First-principles data

Calculations on the reaction N-H* + Ru(EtCp)2 → N-Ru(EtCp)* + EtCpH (Ru(EtCp)2 = bis(ethylcyclopentadienyl)ruthenium) at a full inhibitor layer of methanesulfonic acid (bound by MeSO3H + NH2* → CH3SO3* + NH3; 3.4 per nm²) on amorphous Si3N4 with 4.3 NH2 and 4.3 NH per nm² (1.16 nm² cell, gas at 10 Pa) with transition-state theory on optB88-vdW//r²SCAN+rVV10 (remark: not checked against measurements; a higher saddle may lie on the way; its edge-sharing tetrahedra may be unusually reactive; one patch of a glass that a learned potential made; the slab has a lower form; with estimated vibrations) yield an activation energy of the reaction from the adsorbed state, from the local Arrhenius slope at 250 °C of 4.22 eV, a lg(k/s⁻¹) for the reaction starting from the adsorbed state, 250 °C of -27.8, a log10(k_rev/s⁻¹) at 250 °C of 5.2 and a log10 of the reactive uptake coefficient at 250 °C of -37.6.
With transition-state theory on HSE06-D3(BJ)//r²SCAN+rVV10, we obtain for the reaction O-H* + Ta(NMe2)5 → O-Ta(NMe2)4* + HNMe2 (Ta(NMe2)5 = pentakis(dimethylamido)tantalum) at a full inhibitor layer of (dimethylamino)trimethylsilane (bound by SiMe3(NMe2) + H* → SiC3H9* + C2H7N; 2.8 per nm²) on amorphous SiO2 with 4.1 OH per nm² (1.45 nm² cell, gas at 10 Pa) (remark: not checked against measurements; a higher saddle may lie on the way; one patch of a glass that a learned potential made; the slab has a lower form; with estimated vibrations) an activation energy of the reaction from the adsorbed state, from the local Arrhenius slope at 250 °C of 3.23 eV, a lg(k/s⁻¹) for the reaction starting from the adsorbed state, 250 °C of -18.4 and a log10 of the reactive uptake coefficient at 250 °C of -35.1.
Calculations on the reaction Ru(C6H6)(chd) → C12H13Ru* + H* (by C-H scission; Ru(C6H6)(chd) = (benzene)(1,3-cyclohexadiene)ruthenium) on bare Mo(110) (1.12 nm² cell, gas at 10 Pa) with transition-state theory on r²SCAN+rVV10 (remark: this method missed its lab check on sticking probabilities; crowded by its periodic images; the adsorbed molecule has a nearly broken bond) yield an activation energy of the reaction from the adsorbed state, from the local Arrhenius slope at 250 °C of 1.27 eV, a log10 of the prefactor of the reaction from the adsorbed state in s⁻¹ at 250 °C of 13.0 and a lg(k/s⁻¹) for the reaction starting from the adsorbed state, 250 °C of 0.7.
With transition-state theory on r²SCAN+rVV10, we obtain for the reaction Hf(NMe2)4 → C8H23HfN4* + H* (by C-H scission; Hf(NMe2)4 = tetrakis(dimethylamido)hafnium) at a full inhibitor layer of trichloro(propyl)silane (bound by Si(nPr)Cl3 → SiC3H7* + 3 Cl*; 1.3 per nm²), less one molecule per cell, on clean W(110) surface (1.48 nm² cell, gas at 10 Pa) (remark: not checked against measurements; the inhibitors move aside, over an unknown barrier; with estimated vibrations) an activation energy of the reaction from the adsorbed state, from the local Arrhenius slope at 250 °C of 0.39 eV, a log10 of the prefactor of the reaction from the adsorbed state in s⁻¹ at 250 °C of 13.1, a lg(k/s⁻¹) for the reaction starting from the adsorbed state, 250 °C of 9.3, a log10(k_rev/s⁻¹) at 250 °C of 2.6 and a log10 of the reactive uptake coefficient at 250 °C of 0.0.
With transition-state theory on r²SCAN+rVV10, we obtain for the reaction Ru(chd)(CO)3 → Ru(chd)(CO)2* + CO* (Ru(chd)(CO)3 = tricarbonyl(1,3-cyclohexadiene)ruthenium) at a full inhibitor layer of pyridine (bound by pyridine → pyridine*; 2.5 per nm²) on clean Ru(0001) surface (1.57 nm² cell, gas at 10 Pa) (remark: not checked against measurements; from a constrained structure, not a true saddle; the inhibitors move aside, over an unknown barrier; the rate leaves out the wait in a deeper state, so may be far too fast; the top may be a constrained point on the way into the layer; with estimated vibrations) an activation energy of the reaction from the adsorbed state, from the local Arrhenius slope at 250 °C of 1.02 eV, a log10 of the prefactor of the reaction from the adsorbed state in s⁻¹ at 250 °C of 10.6, a lg(k/s⁻¹) for the reaction starting from the adsorbed state, 250 °C of 0.8, a log10(k_rev/s⁻¹) at 250 °C of -16.2 and a log10 of the reactive uptake coefficient at 250 °C of -11.4.
Calculations on the reaction CH3O3S* + H2O → MeSO3H + OH* at a full inhibitor layer of methanesulfonic acid (bound by MeSO3H + OH* → CH3SO3* + H2O; 4.2 per nm²) on a-HfO₂ with an OH site density of 6.7 sites/nm² (1.19 nm² cell, gas at 10 Pa) with transition-state theory on optB88-vdW//r²SCAN+rVV10 (remark: r2SCAN+rVV10 missed its lab check on layers' densities and losses; a higher saddle may lie on the way; an upper limit; one patch of a glass that a learned potential made) yield an activation energy of the reaction from the adsorbed state, from the local Arrhenius slope at 250 °C of 2.41 eV, a lg(k/s⁻¹) for the reaction starting from the adsorbed state, 250 °C of -10.0 and a log10 of the reactive uptake coefficient at 250 °C of -19.0.